{"compound": "the second intermediate in the aqueous cleavage of the Zr-O bond of ZrF3-OSi(OH)3 (a cluster model of a silicate of Zr) by H3PO4", "system": "3 further explicit waters, etchant at 1 mol/L, a path on which the metal first binds the new group; at this point: with the bond whole and a new group other than water on the metal", "method": "B3LYP-D4/C-PCM", "Zr-O distance (bond to the leaving group) [Å]": 2.317}
{"compound": "transition state 3 of the Zr(OH)3-OZr(OH)3 + HF2⁻ reaction in water (Zr–O scission pathway, cluster model of ZrO2)", "system": "4 further explicit waters, etchant at 1 mol/L, a path on which the metal first binds the new group; at this point: Zr-O forms and Zr-O breaks", "method": "B3LYP-D4/C-PCM", "Zr-O distance (bond to the leaving group) [Å]": 3.035, "magnitude of the imaginary frequency [cm-1]": 75, "Zr-O distance (forming bond) [Å]": 2.378, "angle between the forming bond and the bond to the leaving group [degrees]": 54}